Calculations on Ca2CdZnSe4 (space group Amm2) with WC yield an average electron effective mass of 0.20 m_0. Calculations on Sr2CdC3N6 (space group No. 12) with TASK yield an average electron effective mass of 1.09 m_0. Calculations on Fr2Ag3I2Br3 (space group No. 12) with optB86b-vdW yield an average electron effective mass of 0.27 m_0. With DFT (LDA), we obtain for ScSnSbTe4 (space group R3m) an average electron effective mass of 0.20 m_0. Calculations on ZnAl4P4S (space group R3m) with vdW-DF2 (remark: doubtful) yield an average electron effective mass of 0.39 m_0. With DFT-PBEsol, we obtain for Cd3SnTe4 (space group No. 121) an average electron effective mass of 0.24 m_0. With BLYP, we obtain for MgCd2WN4 (space group No. 121) an average electron effective mass of 0.55 m_0. Calculations on NaCa2AsO (space group No. 123) with SOGGA yield an average electron effective mass of 0.20 m_0.